First-principles data

formula & symmetry & functional & remark & phonon-limited resistivity at 300 K [μΩ cm] \\
\hline
ZrTi₂Ru & P4mm & PBEsol & - & 57.4 \\
Ca2AuAl7 & P-4m2 & r²SCAN & - & 14.3 \\
Ti₆SiAs & Pm3̄ & PBEsol & doubtful & 95.4 \\
LaRuIrGa₂ & I4̄m2 & PBEsol & - & 46.5 \\
MoRh & P2₁/m & PBEsol & doubtful: it relaxed to a cell whose proportions differ from the given one's by over 8% & 10.7 \\
SrMgCuSi₂ & I4̄m2 & r²SCAN & - & 12.4 \\
HfZr₃CN₃ & P3m1 & PBEsol & - & 19.6 \\
TaMoW₆ & Cmmm & r²SCAN & - & 4.8 \\